Task: estimate the transition-state theory on HSE06-D3(BJ)//r2SCAN+rVV10 result for the ligand transfer F* + AlCl2(CH3) → Cl* + AlFCl(CH3), which hands Cl to the added Al atom (originally bonded to 5 F) on α-AlF3(01-12) with a single AlF3 ad-unit (1.92 nm² surface cell) (remark: r2SCAN+rVV10 missed its lab check on barriers; a higher saddle may lie on the way; a lower path may exist; the barrier may be largely the molecule's release from another site).
Answer: log10 of the rate constant (s⁻¹) from the adsorbed state at 150 °C -21.9, log10 of the rate constant (s⁻¹) from the adsorbed state at 250 °C -15.1 and log10 of the rate constant (s⁻¹) from the adsorbed state at 350 °C -10.4

Q: What does transition-state theory on r2SCAN+rVV10 give for the reaction MoO2Cl* → MoO2* + Cl* (further dissociation; following MoO2Cl2 → MoO2Cl* + Cl*; the grafted Mo is bonded to three Ru of the surface) on Ru(0001) clean surface (1.01 nm² surface cell) (remark: not checked against measurements; a higher saddle may lie on the way)?
A: The common logarithm of the reaction rate constant over the barrier (s⁻¹) at T = 100 °C is 4.8, the common logarithm of the reaction rate constant over the barrier (s⁻¹) at T = 200 °C is 6.4, the common logarithm of the reaction rate constant over the barrier (s⁻¹) at T = 300 °C is 7.3 and the common logarithm of the reaction rate constant over the barrier (s⁻¹) at T = 400 °C is 8.0.

Q: What does transition-state theory on RPBE//r2SCAN+rVV10 give for the reaction SiH2Cl* → SiHCl* + H* (decomposition of an adsorbed fragment; the group's H moves to a surface Si atom that is three or more bonds from its site, and its Si atom bonds to a surface Si atom that is two bonds from its site) at the two atoms of one dimer (Si-SiH2Cl and Si-Cl) on otherwise clean silicon (001)-2×1 surface with one germanium atom just beneath the site (2.36 nm² surface cell) (remark: r2SCAN+rVV10 missed its lab check on barriers; a bare dimer is flat rather than buckled in some state; a lower path may exist; a spin crossing wasn't calculated; its electronic state is in doubt)?
A: The common logarithm of the reaction rate constant over the barrier (s⁻¹) at T = 400 °C is 4.5, the common logarithm of the reaction rate constant over the barrier (s⁻¹) at T = 600 °C is 6.4, the common logarithm of the reaction rate constant over the barrier (s⁻¹) at T = 800 °C is 7.6 and the common logarithm of the reaction rate constant over the barrier (s⁻¹) at T = 1000 °C is 8.4.

Task: estimate the transition-state theory on RPBE//r2SCAN+rVV10 result for the etch step *WI3 + *I → WI4(g) (the W is an adatom, and takes I from the terrace) on W(110) with 3.5 I/nm² on the terrace (1.13 nm² surface cell) (remark: not checked against measurements; other bonds change too; the products lie above the transition state).
Answer: log10(k [s⁻¹]) of the activated step at 25 °C 8.4, log10(k [s⁻¹]) of the activated step at 250 °C 10.1 and log10(k [s⁻¹]) of the activated step at 600 °C 11.1